Computed values

orthorhombic ordered In0.75Al0.125Ga0.125As (Amm2)
functional: MACE-MPA-0 (machine-learned potential)
V/N: 28.1 A^3/atom

tetragonal Fe3CoAl4 (P4/mmm)
functional: DFT-LDA
net magnetization: 0.23 Bohr magnetons per atom

Lu2ZnSi2 (Immm)
functional: GGA-PBEsol
electronic density of states near the Fermi level (within about 0.2 eV): 0.590 states/eV per atom

CaY3Zn8 (R3m)
functional: PET-OMAD-S (machine-learned potential)
remark: without LO-TO splitting
maximum zone-center phonon frequency (no LO-TO splitting): 202 1/cm

monoclinic ordered Ta1.5Nb0.5O5 (Cm), pressure: 8 GPa
functional: TM
V/N: 12.3 A^3/atom

orthorhombic Ni2PdCu6Sn3 (Imm2), pressure: 20 GPa
functional: PET-OMAD-S (machine-learned potential)
V/N: 12.2 A^3/atom

hexagonal CoNi3Si2 (P-6m2)
functional: TM
remark: doubtful: it includes the strain energy of another functional's geometry
formation energy per atom: -0.57 eV atom⁻¹

tetragonal Sc3Au2In (P4/mmm)
functional: GGA-PBEsol
formation energy per atom: -0.72 eV atom⁻¹